Simulation summary

According to DFT (r2SCAN), wurtzite GaN with Sc on 16.7% of the cation sites ((0001) film at -1% biaxial strain, one quasi-random Ga40Sc8N48 cell) (remark: not checked against measurements) has a lattice parameter a of 3.209 angstrom and a unit-cell parameter c of 5.245 angstrom. According to HSE06 on r2SCAN geometries, an O atom (neighbours Zn at 1.99 Å (which has 4 O), In at 2.08 Å (5 O), In at 2.08 Å (5 O); 2.75 Å from the defect) at an O vacancy (charge 0; the missing O was bonded to 1 In and 2 Ga; nearest metals Ga at 1.6 Å, Ga at 1.6 Å, In at 2.1 Å, Zn at 3.2 Å and In at 3.2 Å) in amorphous In-Ga-Zn-O (In:Ga:Zn = 2:1:1) (remark: such values missed their lab check; a learned potential made the glass; the sign means little, as η is near 1) has a ¹⁷O C_Q of -3.80 MHz and an EFG tensor asymmetry of 0.96. According to hybrid DFT (HSE06), an aluminum-for-zirconium substitution (Al$_{Zr}$) in monoclinic ZrO$_{2}$ (charge 0, spin 1/2, about C1 symmetry, nucleus: Zr with 7 O at 2.04 to 2.30 Å, 4.77 Å from the atom with the most spin) (remark: a lower, rearranged state exists; the isotropic part lacks core polarization) has a ⁹¹Zr dipolar hyperfine term T (A∥ = a$_{iso}$ + 2T) of -0.50 MHz. At the r2SCAN+rVV10 level, Lu-doped polar orthorhombic ZrO$_{2}$ (Pca2₁) with Lu on 12.5% of cation sites and charge-compensating vacancies on 3.12% of O sites (relaxed lattice parameters and positions (zero stress), one Zr$_{28}$Lu$_{4}$O$_{62}$ SQS, no configurational averaging) (remark: not checked against measurements) shows a mean electronic dielectric constant of 4.89. According to LAK on r2SCAN geometries, an In atom (bonded to 6 O at 2.12 to 2.40 Å) in amorphous In-Ga-Zn-O (In:Ga:Zn = 3:1:1) (melt-quench model no. 4, without defects) (remark: such values missed their lab check, which had only other elements; a learned potential made the glass) has a QCC C_Q for In-115 of 204 MHz. According to DFT-PBEsol, a single Cu adatom on Si(111), with one Cl on each top Si atom (remark: the same calculation in r2SCAN+rVV10 missed its lab check on metal adatoms) has an energy change on adsorbing an isolated atom on the surface (negative if bound) of -2.393 eV. At the DFT (r2SCAN) level, Ga solute at the Σ7(321)[$\bar{1}$11] STGB of fcc Al (most favorable segregation site, 1 solute per 1.19 nm²) shows a d$_{min}$(Ga-Al) at the Ga solute of 2.58 angstrom and an atomic volume of the Ga solute (Voronoi) of 16.4 Å^3. At the RPBE//rev-vdW-DF2 level, the reaction SiH2N(C(CH3)(NCH(CH3)2))(CH(CH3)2)* → SiHN(C(CH3)(NCH(CH3)2))(CH(CH3)2)* + H* on Ni-terminated δ-Ni2Si(100) (axes b < a < c) (remark: not checked against measurements) shows a reaction energy E$_{rxn}$, non-interacting separate adsorbates of 0.01 eV. At the ωB97X-D3(BJ) level, gaseous pyridine⁺ (doublet, cation of: pyridine) shows a length of the C–H bond of 1.085 angstrom, a length of the C-C bond of 1.395 angstrom and a length of the C–N bond of 1.307 angstrom. According to DFT (r2SCAN), an In atom (with a share of the trapped electrons; neighbours O at 2.11, 2.14 and 2.37 Å; nearest metal In at 3.08 Å; 1.81 Å from the defect) at an O vacancy (charge 0; the missing O was bonded to 2 In and 1 Ga; nearest metals In at 1.7 Å, In at 1.8 Å, Ga at 2.4 Å, Ga at 3.5 Å and In at 3.7 Å) in amorphous InGaZnO4 (cooled at 270 K/ps) (remark: such values missed their lab check, which had only other elements; a learned potential made the glass; includes a lasting rearrangement of the glass) has a QCC C_Q for In-115 of 384 MHz and an EFG tensor asymmetry of 0.54. At the harmonic transition-state theory on r2SCAN+rVV10//rev-vdW-DF2 level, the reaction RhCp(CO)2* + O* → RhCp(CO)* + CO2* on Rh(211) (remark: the same calculation in rev-vdW-DF2 missed its lab check on barriers; the saddle is only one stage's, and another may be higher; the barrier may be far too high, as the path may not begin at the reactant's lowest pose; DFT didn't follow the whole path; the slab's lower magnetic state isn't used) shows a log10 of the reverse rate constant in s⁻¹ at 300 °C, per site at unit coverages of 1.7. According to transition-state theory on optB88-vdW//r2SCAN+rVV10, the reaction [CO2]H* + RuO4 → [CO2]ORuO2(OH)* at a full inhibitor layer of HCOOH (bound by HCOOH + OH* → CHO2* + H2O; 4.1 per nm²), less one molecule per cell, on amorphous SiO$_{2}$ surface with an OH density of 4.1 nm⁻² (lateral cell area 1.45 nm², under 10 Pa of gas) (remark: not checked against measurements; one patch of a glass that a learned potential made; the reference layer relaxed to a lower form; the slab has a lower form; with estimated vibrations) has a base-10 logarithm of the per-site net rate in s⁻¹ at 150 °C, assuming no competing reactions of -0.6, a base-10 logarithm of the per-site net rate in s⁻¹ at 250 °C, assuming no competing reactions of -0.4 and a base-10 logarithm of the per-site net rate in s⁻¹ at 350 °C, assuming no competing reactions of -0.4. According to rev-vdW-DF2 on r2SCAN+rVV10 geometries, one V atom on free-standing pristine monolayer 1H-MoTe2 (remark: not checked against measurements; a trap on the path costs more to leave; assumes that the spin changes freely) has an energy barrier for passing through the monolayer from the landing site of 0.87 eV. According to harmonic transition-state theory on r2SCAN+rVV10//rev-vdW-DF2, the elementary step H$_{2}$* → 2H* on Mo(321) with an O precoverage of 10.8 × 10¹⁴ atoms/cm² (1.11 nm² surface supercell) (remark: the same calculation in rev-vdW-DF2 missed its lab check on clean surfaces' barriers; may be too fast, as any rise to the separated fragments isn't counted) has a log10 of the reverse rate constant in s⁻¹ at 300 °C, per site at unit coverages of 2.3. According to scalar-relativistic LDA, a neutral Cr atom interacting with a neutral As atom in vacuum (b = 0 trajectory on the lowest electronic state found, as a function of relative translational energy) (remark: not checked against measurements) has a turning-point distance for a collision energy of 1000 eV of 0.540 angstrom and a turning-point distance for a collision energy of 3000 eV of 0.3806 angstrom. At the rev-vdW-DF2 level, the reaction CHC(O)O* → CC(O)O* + H* on Ru(10-15) (remark: this method missed its lab check) shows an E$_{TS}$ − E$_{IS}$, with the adsorbed reactant as initial state of 0.30 eV. According to DFT (r2SCAN), NbN (Fm$\bar{3}$m) (sheared along [110] on (001), cell otherwise free to relax) (remark: in r2SCAN the structure is unstable, or nearly so, even before it's strained) has a strain normal to the shear plane at 38.5% shear strain of 1.4 %, a strain normal to the shear plane at 42% shear strain of 1.9 %, a strain normal to the shear plane at 43.7% shear strain of 2.4 % and a strain normal to the shear plane at 45.5% shear strain of 2.8 %. According to optB88-vdW//rev-vdW-DF2, the reaction Al(CH3)2* → Al(CH3)* + CH3* on Al/Ni-terminated NiAl(110) precovered with 6.4 CH per nm² (0.94 nm² surface supercell) (remark: the same calculation in rev-vdW-DF2 missed its lab check on clean surfaces' barriers; the layer has a lower arrangement that the search missed) has an E$_{TS}$ − E$_{IS}$, with the adsorbed reactant as initial state of 0.47 eV and a transition-state destabilisation relative to the clean surface, both energies referenced to the gas (positive = less stable) of -0.28 eV. According to B2GP-PLYP-D3(BJ)//ωB97X-D3(BJ), the gas-phase DEA reaction WF$_{5}$(SH) + e⁻ → WF$_{4}$(SH)⁻ + F (remark: not checked against measurements; a ground state's spin is unsure) has a 0 K thermochemical limit for the reaction of 2.30 eV. At the PBEsol on HSE06 geometries level, interstitial oxygen (O$_{i}$) in HfO$_{2}$ (Pca2$_{1}$) (charge +1, spin 1/2, about C1 symmetry, nucleus: O with 1 O at 1.32 Å and 2 Hf at 2.14 to 2.19 Å, part of the defect and with the most spin) (remark: this charge is never the stable one; the electron may be partly the host's own) shows an isotropic hyperfine parameter a for ¹⁷O of -18.5 MHz, an anisotropic part b of the ¹⁷O hyperfine interaction (A∥ = a$_{iso}$ + 2b) of -69.9 MHz and a Voronoi atomic spin population ρ of 0.394 electrons. According to transition-state theory on r2SCAN+rVV10, the reaction Mo(NtBu)2(NMe2)2 → Mo(NtBu)2(NMe2)* + NMe2* (Mo(NtBu)2(NMe2)2 = bis(tert-butylimido)bis(dimethylamido)molybdenum) at a full inhibitor layer of pyridine (bound by pyridine → C5H4N* + ½ H2; 4.7 per nm²), less one molecule per cell, on clean (110) facet of W (lateral cell area 1.48 nm², under 10 Pa of gas) (remark: not checked against measurements; from a constrained structure, not a true saddle; with estimated vibrations) has a log₁₀ of the Arrhenius prefactor for the surface reaction starting from the adsorbed state, in s⁻¹, at 250 °C of 9.3 and a log10 of the rate constant from the adsorbed state in s⁻¹ at 250 °C of -19.0. According to DFT (r2SCAN), an O atom (bonded to 2 In and 2 Zn; 3.57 Å from the defect) at interstitial H (charge -1; as H on metal; nearest metals In at 1.9 Å, Ga at 2.0 Å, Ga at 2.1 Å, Ga at 2.8 Å and Zn at 3.4 Å) in amorphous In-Ga-Zn-O (In:Ga:Zn = 4:2:3) (remark: not checked against measurements; a learned potential made the glass; usually not the lowest form at this charge; without the cell's charged background, about 0.2 eV higher per unit of positive charge; with the core hole its sign may differ) has an initial-state O 1s core-level shift (CLS) from the mean O binding energy in the defect-free film of -0.55 eV and an O 1s binding energy shift in the initial-state approximation, relative to the same atom without the defect of -0.01 eV. According to transition-state theory with Eckart tunneling on PBE0-D3(BJ)//ωB97X-D3(BJ), the homogeneous gas reaction ZrCl$_{4}$ + H → ZrCl$_{3}$ + HCl (abstraction by H) (remark: not checked against measurements) has a log10 rate constant (cm3 molecule-1 s-1, 100 °C, high-P limit) of -16.1, a log10 rate constant (cm3 molecule-1 s-1, 200 °C, high-P limit) of -14.7, a log10 rate constant (cm3 molecule-1 s-1, 300 °C, high-P limit) of -13.8 and a log10 rate constant (cm3 molecule-1 s-1, 400 °C, high-P limit) of -13.2. According to r2SCAN+rVV10 on rescaled rev-vdW-DF2 geometries, In_Si in the surface plane of C54-TiSi$_{2}$(111) (Si termination) (axis convention a < b < c) (remark: the same calculation in rev-vdW-DF2 missed its lab check on pure metals; the clean surface is partly reconstructed) has a formation energy of substitutional In at the Si site relative to InH$_{3}$(g) − 3/2 H$_{2}$(g) and Si(s) of -1.97 eV and an E$_{seg}$ (vs. equivalent site 4.4 Å deep, negative when this site is preferred) of -1.54 eV.